{"compound": "Fr₂CuF₅", "space_group": "P4/mmm, No. 123", "method": "PBEsol", "remark": "doubtful", "elastic constant C44 [GPa]": 14.67, "Poisson's ratio (Hill average)": 0.306}
{"compound": "CdZn4SeTe4", "space_group": "R3m", "system": "(11-20) surface, 6.4 Å film", "method": "HSE06", "theoretical band gap [eV]": 2.54}
{"compound": "2H-CuAlO2", "space_group": "P63/mmc", "system": "Zr substituting for Cu, 1 in 8", "method": "LDA", "remark": "doubtful: it includes the strain energy of another functional's geometry", "substitution energy [eV]": 0.31}
{"compound": "double perovskite Sr₂AlNbO₆", "system": "Ni_Nb, 1/4 substitution", "method": "TM", "remark": "doubtful", "net spin moment of the cell [μB]": 0.000, "largest spin moment on one atom [μB]": 0.000}
{"compound": "Ti₃VGe₄Si₄", "space_group": "C2, No. 5", "system": "neutral Si_Ge (next to 3 Ge, 2 Si, 2 Ti and 3 V), simulation box of 36 atoms", "method": "r2SCAN", "mean outward shift of the defect site's first shell of neighbours [Å]": -0.028, "largest shift of a host atom [Å]": 0.044}
{"compound": "Ge6TeSe3S2", "space_group": "P1", "method": "PBEsol", "energy of mixing from Ge6TeSe5 and Ge6TeS5 in the Cm structure [meV/atom]": 2.474}
{"compound": "TiV₂N", "space_group": "P4/nmm, No. 129", "system": "neutral vanadium on the titanium site, 32-atom host supercell, chemical potentials taken from the elemental phases", "method": "HSE06", "remark": "doubtful: it includes the strain energy of another functional's geometry", "formation energy [eV]": 1.20}
{"compound": "Sr₂Pd", "space_group": "I4/mmm, No. 139", "method": "HSE06", "density of states within about 0.4 eV of the Fermi level [states/eV per atom]": 0.518}
{"compound": "Pb3S2Br2", "system": "(001) film, about 8 Å thick (on the ordered crystal's own axes)", "method": "MS-B86bl", "electron affinity [eV]": 3.43}
{"compound": "Rb2ScAgF6", "space_group": "R-3", "system": "neutral Rb vacancy, 40-atom cell", "method": "r2SCAN+rVV10", "net spin moment of the cell [μB]": 1, "largest spin moment on one atom [μB]": 0.192}
{"compound": "AgCuIn₄", "space_group": "Fmmm, No. 69", "method": "r2SCAN", "density of states within about 0.4 eV of the Fermi level [states/eV per atom]": 0.342}
{"compound": "Ga₇NP₂As₄", "space_group": "P1, No. 1", "system": "neutral V_Ga (site 4 of 7), 28-atom host supercell, chemical potentials taken from the elemental phases", "method": "PBEsol", "remark": "doubtful: this method may have relaxed the cell to another structure than the given one", "formation energy [eV]": 3.17}
{"compound": "CsRbMgI₄", "space_group": "I4mm, No. 107", "method": "PET-OMAD-S (machine-learned potential)", "shear modulus (Hill average) [GPa]": 4.06, "Young's modulus (Hill average) [GPa]": 10.97, "highest zone-centre vibration of the computed cell [cm⁻¹]": 185.4, "energy of mixing from Cs2MgI4 and Rb2MgI4 in the I4/mmm structure [meV/atom]": 0.644, "Poisson's ratio (Hill average)": 0.353, "longitudinal speed of sound in a polycrystal [km/s]": 2.087}
{"compound": "U₃Ru₂NiAl₃", "space_group": "P31m, No. 157", "system": "neutral Hᵢ, simulation box of 27 atoms", "method": "PBEsol", "largest shift of a host atom [Å]": 0.094}
{"compound": "NaSbS2", "system": "(001) film, about 11 Å thick, with Ag for the outermost Na", "method": "optB88-vdW", "electron affinity [eV]": 4.93}
{"compound": "BaCaPb", "space_group": "P4/nmm", "system": "(101) surface, 13.3 Å film", "method": "r2SCAN", "mean distance to the nearest neighbour [Å]": 3.340, "distance between the film's outermost nuclei [Å]": 13.04, "shortest distance between two atoms [Å]": 3.115}